Relaxed structures from a DFT study of these cases:
- N on O's site with added F near the interface of amorphous Al2O3 on amorphous InGaZnO4
- N on O's site near the interface of amorphous Al2O3 on amorphous InGaZnO4

They can include metastable forms and reference structures, such as a clean host or a free molecule. Learned potentials proposed many of the starting structures, and made any amorphous part.

A periodic cell (Al52FGa20In20NO157Zn20, charge +6), relaxed in r2SCAN:
271
Lattice="11 0 0 0 11 0 0 0 25.6374" pbc="T T T"
Ga 8.222 3.606 0.216
O 0.242 9.792 0.172
O 7.466 9.427 0.265
In 2.458 3.838 0.388
Zn 3.472 0.56 0.628
Zn 6.912 0.253 0.677
O 5.628 7.129 0.667
Ga 5.72 5.24 0.924
In 10.823 6.023 0.919
In 9.352 8.988 0.928
In 3.506 7.379 1.033
O 8.882 5.166 1.058
O 1.334 7.571 1.138
O 5.837 3.2 1.151
Zn 10.819 2.729 1.416
O 3.816 5.208 1.395
O 0.346 0.857 1.632
O 2.956 2.164 1.649
O 8.92 2.501 1.613
Zn 1.464 9.54 1.7
O 3.324 9.904 1.673
O 0.786 4.325 1.945
O 9.662 7.406 2.432
O 8.835 10.407 2.45
O 6.139 0.518 2.538
Ga 6.003 2.343 2.709
O 6.319 5.461 2.776
Zn 8.357 5.787 2.831
Ga 10.409 0.113 2.989
O 4.115 7.589 3.052
Zn 4.385 4.698 3.217
Ga 2.934 2.063 3.436
O 0.476 9.579 3.429
Zn 9.03 2.733 3.49
In 4.138 9.768 3.537
Ga 0.67 4.639 3.729
Ga 10.754 7.836 3.845
O 4.605 2.819 3.878
O 0.993 6.417 3.973
In 7.387 10.646 4.012
O 7.199 2.834 4.058
O 9.844 4.436 4.087
In 5.952 7.106 4.103
Zn 2.776 6.972 4.292
O 5.964 9.21 4.295
O 10.199 1.303 4.407
O 1.74 3.239 4.369
O 2.922 0.494 4.466
O 7.956 6.528 4.816
O 3.742 5.385 4.88
O 2.877 8.805 5.083
Zn 1.429 10.073 5.077
O 8.761 9.917 5.366
Zn 0.594 2.106 5.535
Ga 6.255 2.575 5.634
O 10.601 8.007 5.646
In 8.893 4.807 5.878
O 7.07 0.929 5.975
O 5.425 7.097 6.136
In 2.965 4.071 6.223
In 8.564 8.025 6.298
In 9.474 0.516 6.446
Zn 3.406 0.934 6.432
O 4.628 2.558 6.594
O 0.524 10.789 6.604
O 9.816 2.765 6.73
O 7.129 3.932 6.707
O 1.126 4.896 6.814
Zn 0.464 6.672 6.754
In 3.947 8.357 6.8
O 1.974 2.263 6.92
Zn 5.785 5.435 6.923
O 4.423 10.458 7.196
O 9.481 6.232 7.293
O 1.756 7.945 7.601
O 7.328 8.932 7.705
In 6.6 10.897 7.766
Ga 0.883 9.573 7.951
In 0.511 3.397 8.15
O 4.348 4.723 8.084
F 6.947 6.178 8.339
O 8.622 0.66 8.444
In 8.21 2.773 8.359
Ga 4.662 2.802 8.544
O 6.333 1.978 8.82
O 4.273 8.269 8.857
O 10.338 9.359 8.922
Zn 8.884 5.799 9.089
Ga 4.01 10.203 9.115
O 3.819 1.22 9.241
O 0.154 1.57 9.293
O 9.655 4 9.265
In 6.419 8.08 9.344
O 2.132 10.072 9.257
Zn 2.224 7.642 9.501
O 5.829 10.271 9.73
Zn 1.925 0.955 9.791
Ga 4.468 5.376 9.89
O 1.505 3.83 9.993
In 9.896 0.123 10.152
O 7.238 4.465 10.228
O 8.463 7.293 10.236
O 4.503 3.563 10.347
Ga 10.122 8.154 10.35
Zn 5.633 1.187 10.499
O 0.609 7.163 10.572
O 3.139 6.406 10.661
O 5.664 6.588 10.683
In 10.71 3.13 10.993
Ga 2.856 3.22 11.153
N 7.67 3.985 11.277
O 8.047 2.815 11.357
O 9.793 9.531 11.542
O 2.251 1.558 11.619
O 3.571 9.324 11.771
O 10.407 1.262 11.923
Zn 7.437 6.915 11.924
Ga 4.315 7.522 11.858
In 1.478 5.973 12.175
O 5.354 0.995 12.301
O 7.791 4.767 12.304
O 10.768 4.579 12.391
O 2.807 4.359 12.523
O 5.952 8.189 12.569
Zn 5.159 10.118 12.688
Ga 1.022 1.178 12.938
O 3.081 7.215 13.245
Ga 2.327 9.027 13.2
Ga 9.862 8.943 13.287
O 8.428 7.748 13.398
O 0.541 8.094 13.496
Ga 5.971 1.883 13.74
O 5.828 3.731 13.769
O 1.464 10.632 13.762
Zn 3.994 4.288 13.932
O 7.779 2.161 14.009
Al 10.981 4.132 14.146
O 0.729 2.492 14.175
Al 7.666 3.998 14.159
O 1.077 5.545 14.304
Ga 6.894 8.437 14.251
O 6.36 10.212 14.278
O 9.491 9.99 14.73
O 9.352 3.987 14.84
O 3.16 9.2 14.932
In 9.132 1.014 15.033
O 7.3 5.571 14.994
Al 0.621 7.119 15.012
O 3.99 5.716 15.322
O 5.253 1.448 15.421
Al 3.656 7.537 15.434
O 5.584 7.579 15.367
O 2.993 3.414 15.615
Al 1.956 10.367 15.569
O 10.085 7.247 15.818
Al 5.695 5.725 15.87
Al 6.114 10.951 15.864
Al 1.244 2.441 16.009
Al 2.233 5.093 15.971
Al 8.487 6.452 16.083
O 1.994 6.992 16.06
O 2.175 0.974 16.158
O 0.534 4.141 16.184
O 7.934 8.259 16.168
O 0.504 9.529 16.247
Al 9.707 9.005 16.312
O 7.766 0.213 16.426
O 10.432 1.846 16.417
Al 4.464 2.749 16.422
Al 9.733 3.565 16.693
O 5.639 4.089 16.703
O 5.415 9.744 16.885
Al 6.332 8.176 17.034
O 7.966 2.777 17.217
O 8.821 5.096 17.195
O 6.627 6.341 17.378
O 3.995 7.653 17.367
Al 7.165 4.296 17.625
O 2.666 10.143 17.569
O 2.459 5.133 17.755
Al 7.795 1.173 17.906
O 4.162 1.932 17.916
Al 4.095 9.303 17.933
O 1.446 2.493 17.989
Al 0.943 9.548 17.976
Al 2.538 1.01 18.096
Al 2.619 6.827 18.231
O 9.997 9.097 18.267
O 10.229 3.446 18.498
Al 1.099 4.244 18.557
O 1.274 7.952 18.568
O 6.351 0.531 18.672
Al 10.819 1.749 18.694
O 0.792 0.131 18.762
O 9.254 0.81 18.797
O 0.059 5.69 18.799
O 6.701 8.461 18.754
Al 9.389 4.999 19.177
Al 7.149 6.739 19.189
Al 10.637 7.363 19.216
O 7.375 4.711 19.329
O 8.892 6.809 19.27
Al 4.984 1.492 19.478
Al 9.386 10.237 19.583
O 4.48 9.317 19.666
O 3.247 0.815 19.848
Al 6.298 9.937 19.826
O 3.352 6.699 19.874
O 1.837 4.159 20.253
O 0.412 1.817 20.427
O 5.872 2.777 20.429
O 5.863 6.355 20.354
O 7.926 10.157 20.497
Al 0.927 0.096 20.671
Al 4.747 7.712 20.716
Al 6.055 4.586 20.77
O 2.033 9.684 20.823
O 5.481 0.328 20.905
O 9.679 4.673 20.893
O 0.02 7.41 20.944
Al 2.872 5.418 20.985
O 10.413 10.211 20.972
Al 3.695 10.435 20.961
Al 1.269 2.937 21.407
O 6.12 8.753 21.462
O 4.296 4.544 21.634
Al 1.607 8.075 21.701
Al 6.505 1.639 21.773
Al 10.976 5.711 21.76
O 3.537 8.134 21.998
O 1.738 6.196 22.091
Al 7.527 9.573 22.122
O 8.177 2.279 22.179
Al 8.792 4.107 22.331
O 7.115 4.798 22.259
O 0.918 0.358 22.499
O 2.623 2.384 22.477
O 0.354 3.895 22.53
Al 10.548 10.117 22.783
O 3.808 10.862 22.765
Al 4.064 3.318 22.892
O 9 8.997 22.938
O 6.981 0.075 23.037
O 5.522 2.32 23.119
O 9.72 5.839 23.067
O 0.71 8.747 23.214
Al 2.39 0.773 23.261
Al 6.524 5.716 23.647
Al 4.091 7.866 23.617
O 4.965 6.392 23.692
Al 9.206 7.377 23.677
Al 5.303 10.796 23.738
Al 8.566 1.543 23.766
O 9.911 0.406 24.135
O 9.244 3.432 24.154
Al 0.02 3.831 24.207
O 7.523 7.111 24.191
O 5.296 9.086 24.24
O 3.999 3.42 24.679
O 2.783 8 24.783
O 2.094 0.443 24.93
Al 0.995 8.3 24.929
Al 5.649 2.577 24.993
O 6.641 4.533 25.013
O 7.439 1.889 25.136
O 0.956 5.058 25.061
O 0.535 2.475 25.228
O 10.21 7.572 25.15
Al 6.477 8.168 25.177
O 5.159 0.751 25.269
Al 0.369 0.624 25.379

A periodic cell (Al52FGa20In20NO157Zn20, charge +6), relaxed in r2SCAN:
271
Lattice="11 0 0 0 11 0 0 0 25.6374" pbc="T T T"
O 0.293 9.884 0.226
Ga 8.298 3.695 0.272
O 7.521 9.488 0.268
In 2.532 3.863 0.479
Zn 7.007 0.322 0.683
Zn 3.578 0.589 0.704
O 5.671 7.166 0.689
Ga 5.762 5.274 0.979
In 9.394 9.059 0.961
O 8.953 5.242 1.129
In 10.921 6.105 1.117
In 3.55 7.426 1.067
O 5.905 3.255 1.174
O 1.391 7.676 1.175
O 3.864 5.247 1.442
Zn 10.96 2.853 1.54
O 9.056 2.543 1.578
O 0.474 0.955 1.695
O 3.124 2.209 1.743
Zn 1.487 9.608 1.783
O 3.349 9.954 1.76
O 0.857 4.423 2.164
O 8.834 10.569 2.396
O 6.105 0.568 2.461
O 9.606 7.537 2.49
Ga 6.011 2.379 2.721
O 6.323 5.455 2.822
Zn 8.396 5.822 2.9
Ga 10.411 0.241 2.96
O 4.11 7.586 3.083
Zn 4.35 4.742 3.291
Zn 8.989 2.802 3.439
Ga 2.945 2.054 3.526
O 0.419 9.688 3.482
In 4.143 9.755 3.635
O 0.888 6.583 3.825
Ga 10.664 7.977 3.931
In 7.324 10.702 3.94
O 4.66 2.835 4
Ga 0.672 4.746 4.016
O 7.209 2.804 4.085
O 9.769 4.461 4.124
In 5.951 7.106 4.117
Zn 2.685 6.979 4.221
O 6 9.181 4.241
O 10.191 1.381 4.417
O 1.758 3.158 4.395
O 2.972 0.49 4.553
O 7.931 6.508 4.839
O 3.581 5.382 4.907
Zn 1.509 10.167 5.032
O 2.825 8.762 5.104
O 8.642 9.861 5.292
Ga 5.95 2.538 5.534
Zn 0.371 2.559 5.624
O 6.481 0.783 5.688
O 10.522 8.048 5.754
In 8.702 4.702 5.886
O 0.777 4.805 6.075
O 5.432 7.066 6.147
In 9.639 0.38 6.222
In 8.48 7.979 6.33
In 2.787 4.15 6.383
Zn 3.099 0.914 6.606
O 4.351 2.595 6.743
O 6.911 3.803 6.681
Zn 0.27 6.518 6.714
O 0.622 10.709 6.658
O 9.724 2.725 6.832
In 3.772 8.079 6.825
Zn 5.617 5.346 6.934
O 1.696 2.368 7.118
O 4.189 10.313 7.196
O 9.346 6.109 7.314
In 6.355 10.701 7.453
O 1.663 7.654 7.559
O 7.198 8.811 7.721
Ga 0.768 9.274 7.792
O 8.42 0.443 7.873
O 3.906 5.252 7.91
In 8.004 2.503 8.306
F 6.793 5.906 8.437
In 0.227 3.06 8.507
Ga 4.457 2.373 8.62
O 10.13 9.027 8.634
O 6.138 1.655 8.698
O 4.121 8.16 8.882
Zn 8.755 5.582 9.084
Ga 3.877 10.086 9.1
O 3.38 0.966 9.17
In 6.236 7.91 9.293
O 1.92 9.696 9.28
O 9.325 3.74 9.393
Zn 2.056 7.596 9.549
In 9.351 10.716 9.644
O 10.843 1.246 9.654
Ga 4.107 5.387 9.744
O 5.704 10.109 9.735
Zn 1.606 0.476 9.98
O 1.462 3.874 9.958
O 4.256 3.519 10.063
O 8.31 7.193 10.131
O 0.296 6.754 10.237
Ga 10.003 7.971 10.21
O 8.174 1.192 10.469
Zn 6.285 0.832 10.558
O 7.027 4.195 10.583
O 5.413 6.453 10.639
O 2.876 6.364 10.78
Ga 2.73 2.996 11.051
In 9.753 2.272 11.299
O 9.858 9.443 11.322
O 2.019 1.407 11.604
In 1.045 5.31 11.601
N 7.456 4.138 11.692
Ga 4.263 7.439 11.835
O 3.461 9.215 11.847
Zn 7.488 7.162 11.86
O 5.229 1.085 12.168
O 10.578 3.82 12.243
O 7.721 3.066 12.321
O 7.714 5.182 12.423
O 5.957 8.271 12.405
O 2.767 4.129 12.468
Zn 5.062 10.148 12.574
O 10.152 0.915 12.908
Ga 1.024 1.177 13.114
Ga 9.908 9.156 13.173
Ga 2.307 9.082 13.299
O 8.444 7.97 13.351
O 0.604 8.269 13.404
O 3.558 6.995 13.46
Ga 5.42 2.097 13.606
O 0.424 5.601 13.635
Zn 3.849 5.005 13.691
O 5.9 3.806 13.896
O 1.699 10.733 13.925
Al 10.89 3.967 14.055
Al 7.653 4.247 14.14
Ga 6.831 8.511 14.116
O 6.29 10.278 14.157
O 0.894 2.521 14.296
O 9.186 3.526 14.749
Al 0.561 6.98 14.666
O 9.625 9.965 14.784
In 9.512 1.019 14.97
O 3.212 9.143 14.972
O 7.456 5.711 15.059
O 5.218 1.545 15.338
Al 3.716 7.466 15.344
O 5.735 7.639 15.391
O 4.162 5.672 15.512
O 1.992 6.756 15.613
Al 6.152 0.047 15.734
Al 2.124 10.401 15.7
O 3.022 3.471 15.761
O 10.216 7.247 15.754
O 0.525 4.266 15.996
Al 5.849 5.799 15.977
Al 1.383 2.532 16.071
Al 2.34 5.084 16.141
O 7.798 0.513 16.169
Al 8.613 6.573 16.195
O 2.287 1.039 16.259
O 8.159 8.352 16.323
Al 9.931 8.983 16.296
O 0.633 9.623 16.346
O 10.585 1.896 16.532
Al 4.554 2.876 16.457
Al 9.807 3.566 16.766
O 5.817 4.132 16.761
O 5.545 9.819 16.836
Al 6.542 8.302 17.028
O 8.93 5.122 17.169
O 8.117 2.825 17.333
O 3.95 7.679 17.323
O 6.762 6.441 17.425
O 2.805 10.191 17.6
Al 7.309 4.319 17.703
Al 7.907 1.177 17.833
O 4.312 2.006 17.929
O 2.477 5.237 17.872
Al 4.23 9.317 17.908
O 1.562 2.621 18.034
Al 2.662 1.097 18.136
Al 1.076 9.605 18.065
Al 2.759 6.884 18.406
O 10.172 9.109 18.375
O 6.485 0.552 18.647
O 10.342 3.515 18.55
O 1.403 7.977 18.59
O 9.365 0.784 18.728
Al 10.92 1.789 18.684
Al 1.169 4.304 18.734
O 0.938 0.218 18.801
O 6.777 8.539 18.772
O 0.135 5.75 18.89
Al 7.243 6.819 19.229
Al 9.481 5.064 19.266
O 8.985 6.872 19.297
Al 10.739 7.438 19.267
O 7.51 4.783 19.381
Al 5.13 1.548 19.487
Al 9.489 10.268 19.624
O 4.57 9.354 19.668
O 3.377 0.894 19.857
Al 6.395 9.999 19.853
O 3.485 6.732 19.991
O 0.493 1.907 20.447
O 1.921 4.237 20.382
O 5.969 6.413 20.391
O 6.001 2.834 20.455
O 8.025 10.198 20.528
Al 1.011 0.186 20.716
Al 6.159 4.641 20.829
Al 4.861 7.779 20.794
O 2.113 9.765 20.84
O 5.593 0.384 20.894
O 9.796 4.732 20.967
O 0.131 7.484 20.995
O 10.499 10.309 21.025
Al 3.788 10.501 20.965
Al 2.973 5.479 21.122
Al 1.328 2.985 21.506
O 6.219 8.813 21.489
O 4.405 4.588 21.692
Al 6.611 1.687 21.828
Al 0.077 5.793 21.841
Al 1.691 8.175 21.774
O 3.621 8.239 22.039
O 8.281 2.353 22.239
O 1.833 6.292 22.19
Al 7.62 9.637 22.163
O 7.214 4.871 22.308
Al 8.89 4.192 22.403
O 1.014 0.456 22.532
O 2.712 2.445 22.529
O 0.458 3.979 22.633
Al 10.632 10.215 22.843
O 3.9 10.936 22.768
O 7.028 0.124 23.042
Al 4.152 3.369 22.952
O 9.09 9.074 22.994
O 5.615 2.392 23.149
O 9.802 5.923 23.119
Al 2.491 0.833 23.313
O 0.795 8.849 23.273
Al 6.599 5.781 23.695
O 5.037 6.457 23.672
Al 4.149 7.924 23.663
Al 8.706 1.68 23.839
Al 9.28 7.452 23.754
Al 5.375 10.841 23.77
O 10.02 0.511 24.18
O 9.342 3.517 24.216
O 7.589 7.181 24.229
Al 0.116 3.937 24.314
O 5.348 9.137 24.281
O 4.074 3.476 24.731
O 2.837 8.042 24.816
O 2.192 0.511 24.983
Al 5.725 2.624 25.027
Al 1.048 8.369 24.998
O 6.719 4.607 25.059
O 7.517 1.963 25.159
O 1.025 5.14 25.214
O 10.285 7.63 25.221
Al 6.53 8.221 25.221
O 5.224 0.809 25.279
O 0.648 2.567 25.312
Al 0.471 0.714 25.452

A periodic cell (Al52FGa20In20NO157Zn20, charge +5, net moment 1 μB), relaxed in r2SCAN:
271
Lattice="11 0 0 0 11 0 0 0 25.6374" pbc="T T T"
Ga 8.204 3.61 0.243
O 0.234 9.791 0.166
O 7.462 9.438 0.259
In 2.445 3.844 0.387
Zn 3.461 0.558 0.63
Zn 6.914 0.264 0.71
O 5.621 7.135 0.658
Ga 5.717 5.247 0.933
In 10.806 6.027 0.934
In 9.343 8.989 0.938
In 3.501 7.395 1.037
O 8.859 5.174 1.079
O 1.325 7.576 1.124
O 5.847 3.2 1.161
Zn 10.805 2.724 1.43
O 3.807 5.219 1.377
O 0.319 0.848 1.632
O 2.905 2.156 1.631
O 8.904 2.511 1.639
Zn 1.445 9.541 1.711
O 3.31 9.901 1.676
O 0.763 4.327 1.949
O 9.647 7.413 2.44
O 8.815 10.402 2.458
O 6.144 0.535 2.564
Ga 5.965 2.359 2.744
O 6.303 5.471 2.781
Zn 8.354 5.776 2.881
Ga 10.385 0.118 3.004
O 4.103 7.596 3.056
Zn 4.349 4.72 3.21
Ga 2.884 2.067 3.424
O 0.459 9.584 3.437
Zn 8.993 2.743 3.522
In 4.123 9.774 3.55
Ga 0.643 4.649 3.736
O 4.531 2.849 3.833
O 0.975 6.43 3.93
Ga 10.73 7.842 3.864
In 7.386 10.646 4.046
O 7.157 2.866 4.096
O 9.812 4.459 4.106
In 5.944 7.107 4.121
Zn 2.748 6.996 4.301
O 5.955 9.213 4.298
O 10.163 1.311 4.404
O 1.689 3.233 4.366
O 2.907 0.496 4.455
O 3.682 5.394 4.859
O 7.941 6.525 4.854
O 2.863 8.818 5.095
Zn 1.407 10.085 5.093
O 8.773 9.927 5.398
Zn 0.537 2.159 5.572
Ga 6.316 2.588 5.722
O 10.598 7.996 5.663
O 7.087 0.919 5.991
In 8.932 4.794 5.957
O 5.367 7.071 6.131
In 2.952 4.077 6.213
In 8.559 8.034 6.338
Zn 3.401 0.943 6.423
In 9.449 0.554 6.493
O 4.635 2.571 6.573
O 0.509 10.802 6.618
O 9.858 2.768 6.72
O 7.157 3.94 6.787
O 1.113 4.899 6.821
Zn 0.449 6.679 6.816
In 3.929 8.356 6.822
O 1.988 2.277 6.923
Zn 5.788 5.435 6.955
O 4.411 10.461 7.198
O 9.466 6.268 7.34
O 1.752 7.958 7.624
O 7.302 8.954 7.73
In 6.59 10.915 7.8
Ga 0.87 9.588 7.968
O 4.337 4.72 8.099
In 0.529 3.394 8.189
F 6.922 6.276 8.312
O 8.598 0.701 8.49
Ga 4.614 2.798 8.535
In 8.16 2.82 8.582
O 6.268 1.946 8.801
O 4.267 8.284 8.88
O 10.316 9.37 8.922
Zn 8.8 5.789 9.136
Ga 3.994 10.22 9.119
O 3.769 1.216 9.221
O 9.728 4.069 9.212
O 0.145 1.548 9.288
O 2.118 10.055 9.291
In 6.419 8.115 9.407
Zn 2.253 7.695 9.545
Zn 1.895 0.952 9.826
O 5.802 10.284 9.766
Ga 4.49 5.348 9.922
O 1.444 3.814 10.065
O 7.221 4.447 10.073
In 9.888 0.138 10.179
O 4.458 3.531 10.349
O 8.447 7.327 10.252
Ga 10.119 8.157 10.344
Zn 5.596 1.229 10.51
O 0.627 7.199 10.595
O 3.153 6.405 10.689
O 5.674 6.563 10.702
In 10.554 3.181 11.032
O 8.216 2.748 11.091
Ga 2.814 3.207 11.173
N 7.516 3.859 11.196
O 2.32 1.512 11.648
O 9.813 9.533 11.551
O 3.582 9.3 11.778
O 10.445 1.266 11.946
Zn 7.481 6.77 11.937
Ga 4.345 7.502 11.879
O 7.894 4.707 12.214
In 1.493 5.969 12.172
O 5.355 0.993 12.308
O 10.81 4.615 12.428
O 2.818 4.359 12.534
O 5.997 8.19 12.529
Zn 5.2 10.11 12.647
Ga 1.051 1.186 12.935
Ga 2.352 9.037 13.207
O 3.145 7.221 13.308
Ga 9.885 8.918 13.282
O 8.46 7.71 13.391
O 0.578 8.081 13.502
Ga 6.002 1.9 13.719
O 5.848 3.741 13.761
O 1.47 10.631 13.771
O 7.819 2.171 13.924
Zn 4.016 4.274 13.924
Al 7.71 4.027 14.037
O 0.761 2.498 14.18
Al 0.016 4.141 14.162
Ga 6.92 8.419 14.208
O 1.131 5.541 14.336
O 6.395 10.196 14.251
O 9.508 9.978 14.719
O 9.372 3.99 14.823
O 3.178 9.211 14.942
In 9.147 1.016 14.981
O 7.325 5.568 14.956
Al 0.658 7.119 15.026
O 4.009 5.697 15.324
O 5.606 7.566 15.329
O 5.286 1.443 15.402
Al 3.679 7.523 15.369
O 3.009 3.4 15.618
Al 1.963 10.365 15.565
Al 5.722 5.704 15.837
O 10.112 7.241 15.813
Al 6.139 10.938 15.828
Al 1.254 2.434 16.006
Al 2.262 5.085 15.964
Al 8.513 6.441 16.045
O 2.03 6.999 16.079
O 2.185 0.967 16.165
O 0.545 4.132 16.197
O 7.952 8.242 16.162
O 0.515 9.524 16.25
Al 9.716 8.999 16.302
O 7.787 0.218 16.395
O 10.435 1.837 16.395
Al 4.487 2.734 16.408
Al 9.732 3.553 16.676
O 5.655 4.075 16.688
O 5.439 9.743 16.861
Al 6.332 8.157 17.007
O 7.979 2.772 17.212
O 8.83 5.093 17.177
O 6.63 6.325 17.357
O 4.039 7.649 17.352
Al 7.176 4.293 17.605
O 2.679 10.138 17.576
O 2.472 5.127 17.751
Al 7.811 1.164 17.883
O 4.179 1.921 17.905
Al 4.118 9.3 17.908
O 1.452 2.484 17.989
Al 0.958 9.543 17.976
Al 2.551 1.006 18.092
Al 2.639 6.832 18.192
O 10.007 9.087 18.267
O 10.232 3.438 18.488
Al 1.1 4.242 18.535
O 1.285 7.944 18.561
O 6.37 0.524 18.662
Al 10.826 1.744 18.69
O 6.703 8.452 18.733
O 0.798 0.124 18.764
O 9.264 0.799 18.786
O 0.058 5.685 18.785
Al 9.391 4.993 19.164
Al 7.151 6.73 19.166
Al 10.642 7.358 19.201
O 7.379 4.704 19.314
O 8.894 6.802 19.263
Al 5.001 1.485 19.467
Al 9.393 10.229 19.577
O 4.487 9.317 19.65
O 3.258 0.819 19.843
Al 6.306 9.927 19.808
O 3.357 6.698 19.854
O 1.827 4.16 20.244
O 5.867 6.349 20.338
O 0.412 1.813 20.427
O 5.88 2.771 20.428
O 7.931 10.145 20.489
Al 0.928 0.093 20.67
Al 4.747 7.708 20.699
Al 6.059 4.583 20.76
O 2.039 9.685 20.821
O 5.488 0.322 20.893
O 9.68 4.67 20.884
O 0.022 7.41 20.931
Al 2.872 5.417 20.964
O 10.415 10.209 20.971
Al 3.704 10.436 20.951
Al 1.262 2.942 21.403
O 6.122 8.745 21.448
O 4.293 4.539 21.62
Al 10.973 5.714 21.749
Al 1.608 8.074 21.693
Al 6.506 1.632 21.778
O 3.539 8.13 21.988
O 1.738 6.193 22.078
Al 7.521 9.572 22.115
O 8.178 2.281 22.185
Al 8.792 4.114 22.328
O 7.113 4.8 22.255
O 0.918 0.353 22.497
O 2.618 2.387 22.474
O 0.344 3.892 22.533
Al 10.546 10.117 22.782
O 3.811 10.867 22.76
Al 4.062 3.32 22.889
O 8.994 9 22.936
O 6.968 0.072 23.027
O 5.52 2.322 23.121
O 9.714 5.846 23.053
O 0.704 8.739 23.21
Al 2.389 0.774 23.257
Al 6.519 5.714 23.646
Al 4.089 7.861 23.609
O 4.959 6.384 23.677
Al 9.2 7.38 23.677
Al 5.3 10.797 23.744
Al 8.576 1.566 23.778
O 9.909 0.412 24.132
O 9.234 3.442 24.162
Al 0.011 3.832 24.212
O 7.516 7.112 24.188
O 5.292 9.083 24.233
O 3.991 3.417 24.678
O 2.781 8 24.775
O 2.087 0.444 24.924
Al 0.991 8.297 24.931
Al 5.644 2.579 25.001
O 6.63 4.535 25.015
O 7.438 1.89 25.142
O 0.939 5.063 25.065
O 0.52 2.475 25.233
O 10.198 7.571 25.152
Al 6.476 8.175 25.177
O 5.154 0.751 25.276
Al 0.363 0.624 25.383
